Calculated properties

Sr4Ca4Si3Ge [I4mm]; SevenNet-l3i5 (machine-learned potential); compression modulus: 33 GPa
CoK2Pd2S4 [Fmmm, No. 69], (110) facet, 5.3 Å film; DFT (PBEsol); density of states within about 0.2 eV of the Fermi energy: 0.577 states/eV per atom; spin polarization around the Fermi energy: 1.77 %; maximum site-projected spin moment: 1.370 μB
NiCuZnAl [F-43m], (110) surface, 8.2 Å film; vdW-DF3-opt1; E_vac − EF: 4.88 eV
Al4In2N3P3 [P3m1, No. 156], neutral N monovacancy (site 2 of 3), 48-atom cell; r2SCAN meta-GGA; max. displacement of host atoms: 0.047 angstrom
As4BGa4Sb [R3m, No. 160]; HSE06 hybrid DFT; calculated E_LUMO − E_HOMO: 0.000 eV
AgAlCu5Pt [R3m, No. 160], Mg incorporated on the Ag sublattice, 1 in 4; r2SCAN meta-GGA; density of states within about 0.4 eV of the Fermi energy: 0.328 states/eV per atom
AlNiW [Cmmm, No. 65]; r2SCAN meta-GGA; atomic volume: 13.5 Å³ per atom
H4HfV2 [I4_1/a, No. 88], Ni incorporated on the vanadium sublattice, 25% Ni; HISS+SOC; density of states within about 0.4 eV of the Fermi energy: 0.239 states/eV per atom